When a NbO5V(001) slab (P4/n) is calculated with r2SCAN+U+rVV10, the surface energy γ is 0.5 J/m².

We ran r2SCAN+rVV10 on a NiSeTe(0001) slab (P3m1) (nonmagnetic calculation) and found that its surface energy γ is 0.3 J/m².

When La6O12W (R-3) is calculated with hybrid DFT (HSE06), the calculated lowest direct bandgap is 4.60 eV.

When Ta48Ge15Sb (P1) is calculated with DFT (r2SCAN), the bulk elastic modulus is 206 GPa.

We ran hybrid DFT (HSE06) on F6SnSr (P42/m) and found that its calculated lowest direct bandgap is 7.43 eV.

We ran DFT (r2SCAN) on an ilmenite-type GeMgO3(10-17) slab (R-3) and found that its surface energy γ is 1.3 J/m².

When an Au3Se4Ta(100) slab (P-43m) is calculated with r2SCAN+rVV10, the ionization energy is 4.7 eV.

When a Bi8In3IrO28SbTa3(1-10) slab (P1) is calculated with DFT (r2SCAN) (remark: may be polar), the surface energy γ is 0.9 J/m².

We ran DFT (r2SCAN) on NiPdSn2Zr2 (P-4m2) and found that its magnetic moment is 0.0 μB per atom.

When Au2CuS4Ta (P-42m) is calculated with DFT (r2SCAN), the volumetric mass density is 6.59 g cm⁻³, the E_compound − E_competing phases is 104 meV/atom and the E_coh is 4.33 eV/atom.

When CuAuBi3 (P21/m) is calculated with r2SCAN+rVV10, the magnetic moment is 0.0 μB per atom.

When B6Ga5O18Sc (P-3) is calculated with DFT (r2SCAN), the V/N is 9 Å³/atom.